Task: estimate the r2SCAN-D4//ωB97X-D3(BJ) result for gaseous Htriaz (name: 1,3-diisopropyltriazene) (remark: not checked against measurements; the ion is at best metastable).
Answer: adiabatic ionization energy (rearranged cation) 7.06 eV

Task: estimate the r2SCAN+rVV10 result for wurtzite Al0.75Sc0.25N co-doped with Zn on 2.08% of cation sites and O on 2.08% of anion sites (stress-free, one quasi-random Al35Sc12ZnN47O cell, uniform polarization reversal through the layered hexagonal structure) (remark: this method missed its lab check; real films switch at far lower fields).
Answer: intrinsic Ec from the steepest slope of the path (forward) 17.8 MV/cm and ideal coercive field from the steepest point of the switching energy profile, backward 17.2 MV/cm

Task: estimate the ωB97M-V/SMD//B3LYP-D4 with 12 explicit outer waters result for the [Ni(CH2N5)2(H2O)4] species in an aqueous medium (octahedral, triplet, ligand bound by 2 ring N; ligand, in any protonation state: 5-aminotetrazolate).
Answer: total intrinsic atomic orbital (IAO) charge on the outer waters -0.15 e

Q: What does r2SCAN+rVV10 give for a top In atom (originally bonded to 5 O) carrying 3 Cl and 1 THF (the surface has 3 H on its O atoms) on clean bixbyite In2O3(111) (1.78 nm² cell) (remark: a state may be metastable)?
A: The net Bader charge on the In atom is 1.79 e, the Q_Bader(ligands, total) is -1.85 e, the outward displacement of the In atom is 2.96 angstrom, the minimum In-surface bond length is 2.06 angstrom and the remaining back-bond count of the In atom to the surface is 1.

Task: estimate the transition-state theory on rev-vdW-DF2//r2SCAN+rVV10 result for Mo(C6H6)2 adsorbed on a full inhibitor layer of acetic acid (bound by AcOH + OH* → C2H3O2* + H2O; 3.4 per nm²), less one molecule per cell, on a-SiO2 slab with 4.1 surface OH per nm² (1.45 nm² cell) (remark: not checked against measurements; a structure isn't fully relaxed; one patch of a glass that a learned potential made; the slab has a lower form; with estimated vibrations).
Answer: Arrhenius E_des for intact molecular desorption at 250 °C 0.39 eV, common logarithm of k_des in s⁻¹ for the molecularly adsorbed species leaving intact at 150 °C 11.8 and common logarithm of k_des in s⁻¹ for the molecularly adsorbed species leaving intact at 250 °C 12.7

Task: estimate the r2SCAN+rVV10 result for the coincidence interface of Cu(111) with β-Si3N4(0001) (matched at 9:1 surface cells, rotated by 0°, Si3N4 strained by -0.3% and -0.3%) (remark: the same calculation in r2SCAN missed its lab check; an idealized interface).
Answer: work of adhesion (W_adh) 2.64 J/m2 and work of separation for cleavage at the interface, each surface retaining its interfacial atoms 3.25 J/m2

Q: What does r2SCAN + Landauer transport give for the O-doped Σ11(113)[1-10] symmetric tilt grain boundary in bcc Mo (interstitial, 3.04 solute atoms per nm²) (remark: this method missed its lab check on pure metals' clean boundaries; may not be converged)?
A: The ΔRA relative to the clean boundary is 0.22 fΩ m², the RA product is 1.08 fΩ m², the mean probability of electron backscattering at the interface is 56.8 % and the area-normalised Landauer conductance, G/A is 0.5273 ×10¹⁵ S/m².

Task: estimate the r2SCAN meta-GGA result for W-site Na in amorphous W2C (mean over sites) (remark: not checked against measurements; a learned potential made the glass; only 2 sites gave a value; sites were chosen for an easy hop of the host's atom).
Answer: solute–vacancy binding energy for an adjacent W vacancy (positive = attraction) -0.16 eV